compound, symmetry, method, enthalpy of formation [eV atom⁻¹]
Ni2LaAlAs2, P-3m1, r2SCAN+rVV10, -0.83